Computed values

CsRbCd2P2 in P-3m1, (11-20) surface, 6.6 Å film
functional: r²SCAN+D4+SOC
surface energy: 0.52 J/m2

trigonal Sc3In2AlN6 in P-3m1, neutral In vacancy, 36-atom cell, from the pure elements
functional: LDA
remark: doubtful: it includes the strain energy of another functional's geometry
formation energy: 5.22 eV

monoclinic CaH2ZnSiO5 in Cc, neutral H vacancy (site 2 of 2), 40-atom cell
functional: r2SCAN
net spin moment of the cell: 1 μB
largest spin moment on one atom: 0.325 μB

tetragonal YAu2Ga2 in I4/mmm, Zn-for-Ga substitution, 1 in 10
functional: PBEsol
substitution energy: 0.19 eV

nickel, substitutional Cr dopant, 1 in 27
functional: HSE06
remark: doubtful: the cells may be in different spin or electronic states, so their differences needn't come from the stated change
density of states within about 0.4 eV of the Fermi level: 0.286 states/eV per atom
spin polarisation near the Fermi level: -11.23 %
net spin moment of the cell: 26.37 μB
largest spin moment on one atom: 3.227 μB

cubic MgPtCu4 in F-43m, neutral Pt vacancy, 24-atom cell, from the pure elements
functional: LDA
formation energy: 2.36 eV

monoclinic Ga4Al4N7As in Cm, B-for-Al substitution (site 1 of 4), 1 in 8
functional: r2SCAN
lattice constant a: 21.47 Å
lattice constant b: 3.265 Å
lattice constant c: 5.619 Å
mean distance from the doped site to its 4 nearest neighbours: 1.801 Å
change in volume per atom: -1.814 %

monoclinic Ga3Al3N2P4 in Pm
functional: HSE12s
computed widest gap near the Fermi level: 1.065 eV
computed gap between filled and empty levels: 1.065 eV

tetragonal calcium tungstate in I4_1/a, Ru-for-Ca substitution, 10% Ru
functional: HSE06
computed widest gap near the Fermi level: 2.869 eV
computed gap between filled and empty levels: 2.869 eV
net spin moment of the cell: 4 μB
largest spin moment on one atom: 3.289 μB

rhombohedral tin diselenide in R-3m, nanosheet, 5 layers
functional: PBEsol+D3(BJ)
electron affinity: 5.36 eV
lab value: SnSe2 (P-3m1): electron affinity = 5.18 eV (n-type)

tetragonal AgAuGa2Se4 in I-4, Cd-for-Ag substitution, 1 in 5
functional: r2SCAN
lattice constant a: 5.969 Å
lattice constant c: 11.24 Å
mean distance from the doped site to its 4 nearest neighbours: 2.677 Å
change in volume per atom: 1.422 %

orthorhombic Ag2GeS2Te (100) surface in Imm2, 4.1 Å film
functional: optB88-vdW
ionization energy: 5.50 eV

Hf2TiSe6, neutral antisite Hf on the Ti sublattice in a sheet, 36-atom cell
functional: r2SCAN
height between the outermost atoms: 3.145 Å
mean outward shift of the defect site's first shell of neighbours: 0.080 Å
largest shift of a host atom: 0.081 Å

tetragonal zinc telluride (100) surface in P4_2/mnm, 18.5 Å film
functional: HSE06
computed smallest direct gap: 2.471 eV
lab value: bulk ZnTe (F-43m): band gap = 2.28 eV (298 K)

rhombohedral GaBiTe2 in R-3m
functional: rev-vdW-DF2
computed widest gap near the Fermi level: 0.236 eV
computed gap between filled and empty levels: 0.236 eV

rhombohedral V3FeGaSe8 in R3m, neutral Se vacancy (next to 1 Fe, 1 Ga and 2 V), 26-atom cell
functional: PBEsol+DMFT
largest lasting moment of a d shell in the paramagnet: 2.329 μB
largest instantaneous moment of a d shell: 2.658 μB

Hg2Zn2STe3 in Cm, (010) surface, 6.5 Å film
functional: PBEsol
ionization energy: 5.41 eV

rhombohedral ordered Sc0.5Ga0.5N (10-10) surface in R-3m, 5.4 Å film
functional: sX-LDA
ionization energy: 4.06 eV

tetragonal U2Ni2Sn (100) surface in P4/mbm, 6.7 Å film
functional: BEEF-vdW
remark: doubtful
work function: 3.65 eV

trigonal Ta2WMoSe8 in P3m1, I-for-Se substitution (site 1 of 8), 1 in 24
functional: r²SCAN+SOC
remark: doubtful: it includes the strain energy of another functional's geometry
substitution energy: 0.47 eV

tetragonal La5As4Bi in I4/mmm, neutral La vacancy (next to 5 As and 1 Bi), 30-atom cell
functional: r2SCAN
mean outward shift of the defect site's first shell of neighbours: -0.433 Å
largest shift of a host atom: 2.647 Å

monoclinic CsRbAgSb in P2_1/m, neutral Cs vacancy, 32-atom cell
functional: HSE06
computed widest gap near the Fermi level: 1.521 eV
computed gap between filled and empty levels: 0.043 eV
net spin moment of the cell: 1 μB
largest spin moment on one atom: 0.119 μB

monoclinic Ce2Br5 in P2_1/m
functional: PBEsol
shortest distance between two atoms: 2.950 Å

hexagonal Ir3Co (11-20) surface in P-6m2, 6.7 Å film
functional: HSE06
remark: doubtful: it includes the strain energy of another functional's geometry
surface energy: 2.71 J/m2

La2Cu2Ga in Immm, (100) surface, 4.3 Å film
functional: MACE-MPA-0 (machine-learned potential)
surface energy: 0.86 J/m2

CoNi8 in I4/mmm, Li substituting for Ni (next to 1 Co and 11 Ni), 1 in 24
functional: PBEsol
substitution energy: 0.25 eV

La2Pt6Zn, (0001) thin film, about 12 Å thick (on the ordered crystal's own axes), with Ni for the outermost Pt
functional: r2SCAN
density of states within about 0.2 eV of the Fermi level: 0.307 states/eV per atom

orthorhombic VCr3 (001) surface in Cmcm, 4.0 Å film
functional: HSE06
remark: doubtful: it includes the strain energy of another functional's geometry
surface energy: 3.55 J/m2

SrLuCuSe3 in Cmcm, S substituting for Se (5-fold site), 1 in 18
functional: DSH
computed widest gap near the Fermi level: 2.357 eV
computed gap between filled and empty levels: 2.357 eV

trigonal NbMoCo4 in P-3m1
functional: PBEsol
elastic constant C13: 173.4 GPa
elastic constant C33: 466.6 GPa
elastic constant C44: 89.95 GPa
Poisson's ratio (Hill average): 0.307
longitudinal speed of sound in a polycrystal: 6.579 km/s
transverse speed of sound in a polycrystal: 3.471 km/s

monoclinic Mg2ZrAu2Ga2 in C2/m
functional: LDA
computed band gap: 0.00 eV

orthorhombic Ti5TaRu6 in Immm, neutral antisite Ta on the Ru sublattice (next to 2 Ta and 6 Ti), 24-atom cell
functional: r2SCAN
mean outward shift of the defect site's first shell of neighbours: 0.015 Å
largest shift of a host atom: 0.029 Å